First-principles data

| crystal | method | remark | result |
|---|---|---|---|
| single aluminum atom on the (0001) face of cobalt | transition-state theory on RPBE | the same calculation in r2SCAN+rVV10 missed its lab check on barriers; only a scale, as the barrier is under 3 kT | site-to-site jump frequency per path along the easiest direction at 25 °C 4.7e+11 s⁻¹; site-to-site jump frequency per path along the easiest direction at 100 °C 6.4e+11 s⁻¹; site-to-site jump frequency per path along the easiest direction at 250 °C 8.9e+11 s⁻¹; site-to-site jump frequency per path along the easiest direction at 400 °C 1.1e+12 s⁻¹ |
| single Mo adatom on monolayer MoS2 under 1.5% of biaxial tension | transition-state theory on HSE06//r²SCAN+rVV10 with r²SCAN+rVV10's prefactor | the same calculation in r2SCAN+rVV10 missed its lab check on barriers; the adatom is metastable, as it's lower once it enters or rearranges the surface; assumes that the spin changes freely along the path | site-to-site jump frequency per path along the easiest direction at 25 °C 4.1e+08 s⁻¹; site-to-site jump frequency per path along the easiest direction at 100 °C 3.4e+09 s⁻¹; site-to-site jump frequency per path along the easiest direction at 250 °C 3.8e+10 s⁻¹; site-to-site jump frequency per path along the easiest direction at 400 °C 1.5e+11 s⁻¹ |
| single copper atom on the (111) face of aluminum | transition-state theory on r²SCAN+rVV10 | this method missed its lab check on barriers; only a scale, as the barrier is under 3 kT | site-to-site jump frequency per path along the easiest direction at 25 °C 6e+11 s⁻¹; site-to-site jump frequency per path along the easiest direction at 100 °C 8.1e+11 s⁻¹; site-to-site jump frequency per path along the easiest direction at 250 °C 1.1e+12 s⁻¹; site-to-site jump frequency per path along the easiest direction at 400 °C 1.3e+12 s⁻¹ |
| a single Au adatom on TiN(111), with a full layer of NH in the places of the next N | transition-state theory on r²SCAN+rVV10 | this method missed its lab check on barriers; an idealized termination; only a scale, as the barrier is under 3 kT | site-to-site jump frequency per path along the easiest direction at 25 °C 2.6e+11 s⁻¹; site-to-site jump frequency per path along the easiest direction at 100 °C 3.1e+11 s⁻¹; site-to-site jump frequency per path along the easiest direction at 250 °C 3.7e+11 s⁻¹; site-to-site jump frequency per path along the easiest direction at 400 °C 4.1e+11 s⁻¹ |
| single platinum atom on the (110) face of tantalum | transition-state theory on PBEsol with r²SCAN+rVV10's prefactor | the same calculation in r2SCAN+rVV10 missed its lab check on barriers | site-to-site jump frequency per path along the easiest direction at 25 °C 4.9 s⁻¹; site-to-site jump frequency per path along the easiest direction at 100 °C 930 s⁻¹; site-to-site jump frequency per path along the easiest direction at 250 °C 370000 s⁻¹; site-to-site jump frequency per path along the easiest direction at 400 °C 1e+07 s⁻¹ |
| adsorbed Ru monomer on a pseudomorphic Mo double layer on W(110) | transition-state theory on r²SCAN+rVV10 | not checked against measurements; the added element's arrangement is assumed | site-to-site jump frequency per path along the easiest direction at 25 °C 0.73 s⁻¹; site-to-site jump frequency per path along the easiest direction at 100 °C 230 s⁻¹; site-to-site jump frequency per path along the easiest direction at 250 °C 160000 s⁻¹; site-to-site jump frequency per path along the easiest direction at 400 °C 6e+06 s⁻¹ |
| a single Ru adatom on Cu(111) with a quarter monolayer of S | transition-state theory on RPBE | not checked against measurements; functionals disagree on its spin; the added element's arrangement is assumed; the prefactor is assumed, and may be tenfold off | site-to-site jump frequency per path along the easiest direction at 25 °C 0.28 s⁻¹; site-to-site jump frequency per path along the easiest direction at 100 °C 170 s⁻¹; site-to-site jump frequency per path along the easiest direction at 250 °C 270000 s⁻¹; site-to-site jump frequency per path along the easiest direction at 400 °C 1.7e+07 s⁻¹ |
| single W adatom on Pd(1 ML, pseudomorphic)/Ru(0001) | transition-state theory on RPBE with r²SCAN+rVV10's prefactor | not checked against measurements; functionals disagree on its spin; the added element's arrangement is assumed | site-to-site jump frequency per path along the easiest direction at 25 °C 3.9e+09 s⁻¹; site-to-site jump frequency per path along the easiest direction at 100 °C 1.4e+10 s⁻¹; site-to-site jump frequency per path along the easiest direction at 250 °C 5.6e+10 s⁻¹ |
| single adsorbed Rh atom on Rh(111) surface-alloyed with Au to 25% of the top layer | transition-state theory on PBEsol | not checked against measurements; functionals disagree on its spin; the added element's arrangement is assumed | site-to-site jump frequency per path along the easiest direction at 25 °C 1.0 s⁻¹; site-to-site jump frequency per path along the easiest direction at 100 °C 300 s⁻¹; site-to-site jump frequency per path along the easiest direction at 250 °C 200000 s⁻¹; site-to-site jump frequency per path along the easiest direction at 400 °C 7.1e+06 s⁻¹ |
| single Ru adatom on Ag(1 ML, pseudomorphic)/Mo(110) | transition-state theory on r²SCAN+rVV10 | not checked against measurements; the clean slab's structure differs between functionals; the added element's arrangement is assumed | site-to-site jump frequency per path along the easiest direction at 25 °C 2.3e+07 s⁻¹; site-to-site jump frequency per path along the easiest direction at 100 °C 2.4e+08 s⁻¹; site-to-site jump frequency per path along the easiest direction at 250 °C 3.3e+09 s⁻¹; site-to-site jump frequency per path along the easiest direction at 400 °C 1.4e+10 s⁻¹ |
| single zinc atom on the (111) face of nickel | transition-state theory on r²SCAN+rVV10 with RPBE's prefactor | this method missed its lab check on barriers; only a scale, as the barrier is under 3 kT | site-to-site jump frequency per path along the easiest direction at 25 °C 8.8e+10 s⁻¹; site-to-site jump frequency per path along the easiest direction at 100 °C 1.5e+11 s⁻¹; site-to-site jump frequency per path along the easiest direction at 250 °C 2.9e+11 s⁻¹; site-to-site jump frequency per path along the easiest direction at 400 °C 4.2e+11 s⁻¹ |
| single adsorbed Ir atom on Ir(111) surface-alloyed with Mn to 25% of the top layer | transition-state theory on r²SCAN+rVV10 with PBEsol's prefactor | not checked against measurements; the program warned about an electronic state; the added element's arrangement is assumed | site-to-site jump frequency per path along the easiest direction at 25 °C 100 s⁻¹; site-to-site jump frequency per path along the easiest direction at 100 °C 12000 s⁻¹; site-to-site jump frequency per path along the easiest direction at 250 °C 2.9e+06 s⁻¹; site-to-site jump frequency per path along the easiest direction at 400 °C 6e+07 s⁻¹ |
| single silicon atom on the (111) face of silver | transition-state theory on PBEsol with r²SCAN+rVV10's prefactor | the same calculation in r2SCAN+rVV10 missed its lab check on barriers; only a scale, as the barrier is under 3 kT | site-to-site jump frequency per path along the easiest direction at 100 °C 2e+11 s⁻¹; site-to-site jump frequency per path along the easiest direction at 250 °C 4.5e+11 s⁻¹; site-to-site jump frequency per path along the easiest direction at 400 °C 7.1e+11 s⁻¹ |
| single Cr atom adsorbed on Si(111) with a monolayer of H (one atop each top-layer Si atom) | transition-state theory on PBEsol with r²SCAN+rVV10's prefactor | the same calculation in r2SCAN+rVV10 missed its lab check on barriers | site-to-site jump frequency per path along the easiest direction at 25 °C 1.8e+07 s⁻¹; site-to-site jump frequency per path along the easiest direction at 100 °C 1.9e+08 s⁻¹; site-to-site jump frequency per path along the easiest direction at 250 °C 2.7e+09 s⁻¹; site-to-site jump frequency per path along the easiest direction at 400 °C 1.2e+10 s⁻¹ |
| adsorbed Ru monomer on Ti(0001) stretched biaxially by 3% | transition-state theory on RPBE with PBEsol's prefactor | not checked against measurements | site-to-site jump frequency per path along the easiest direction at 25 °C 2.5e+08 s⁻¹; site-to-site jump frequency per path along the easiest direction at 100 °C 1.6e+09 s⁻¹; site-to-site jump frequency per path along the easiest direction at 250 °C 1.3e+10 s⁻¹; site-to-site jump frequency per path along the easiest direction at 400 °C 4.2e+10 s⁻¹ |
| one adsorbed Cu atom on the bare (110) surface of RuAl | transition-state theory on rev-vdW-DF2 | the same calculation in r2SCAN+rVV10 missed its lab check on barriers | site-to-site jump frequency per path along the easiest direction at 25 °C 890000 s⁻¹; site-to-site jump frequency per path along the easiest direction at 100 °C 1.4e+07 s⁻¹; site-to-site jump frequency per path along the easiest direction at 250 °C 3.3e+08 s⁻¹; site-to-site jump frequency per path along the easiest direction at 400 °C 1.9e+09 s⁻¹ |